formula & symmetry & theory & remark & formation energy [eV/atom] & lab value \\
\hline
CuIn4MnSe8 & R3m & GGA-PBEsol & - & -0.43 & - \\
Hg3Pb4S3Se4 & R3m & SevenNet-0 (machine-learned potential) & - & -0.30 & - \\
Hf4C3Se & Cmmm & HSE06 hybrid DFT & doubtful: it includes the strain energy of another functional's geometry & -1.00 & - \\
FeSiO3 & Pmma & rev-vdW-DF2 & doubtful: it relaxed to a cell whose proportions differ from the given one's by over 8% & -2.04 & Fe2Si2O6 (ferrosilite, Pbca): formation enthalpy = -2388.8 kJ/mol (298 K) \\
UFe6Ge6 & P6/mmm & rVV10 & doubtful & -0.10 & - \\
Pd5AuBi & P4/mmm & WC & doubtful: it includes the strain energy of another functional's geometry & -0.11 & - \\
MoRhNi2 & P4/mmm & PET-OMat-S (machine-learned potential) & - & -0.05 & - \\
Cu3ZnTe4 & P-43m & r2SCAN meta-GGA & - & -0.12 & - \\